DFT results

CdHg$_{4}$SeTe$_{4}$ (space group R3m), ε$_{biax}$ = +1.5% in the (11$\bar{2}$0) plane
functional: r²SCAN
lattice constant a: 4.633 Å
lattice constant c: 56.92 Å
density: 7.185 g/cm³
mean distance to the nearest neighbour: 2.802 Å
shortest distance from Hg to its first shell of neighbours: 2.762 Å
longest distance from Hg to its first shell of neighbours: 2.870 Å

In2SnTe (space group I-42d)
functional: GGA-PBEsol
remark: without LO-TO splitting
highest zone-center phonon frequency: 191 cm-1

AlB2-type NbB2 (space group P6/mmm)
functional: GGA-PBEsol
density of states within about 0.2 eV of the Fermi level: 0.332 states/eV per atom
mean Fermi velocity: 8.356 10⁵ m/s

Pb$_{3}$GeSe$_{4}$ (space group P4/mmm)
functional: GGA-PBEsol
formation energy: -0.42 eV/atom

PbSnTe2 (space group R3m)
functional: HISS
calculated smallest direct gap: 1.468 eV

CuAgZnSnS$_{4}$ (space group I$\bar{4}$)
functional: r²SCAN
highest zone-centre vibration of the computed cell: 329.9 cm⁻¹
energy of mixing from Cu2ZnSnS4 and Ag2ZnSnS4 in the I-4 structure: 11.57 meV/atom

MgRhAgGa (space group F$\bar{4}$3m)
functional: optB88-vdW
lowest optical phonon at the zone centre (negative if imaginary): 107.3 cm⁻¹

SnPbGe$_{2}$Te$_{6}$ (space group P312), ε$_{biax}$ = +1% in the (0001) plane
functional: r2SCAN+rVV10
volume: 33.9 Å³/atom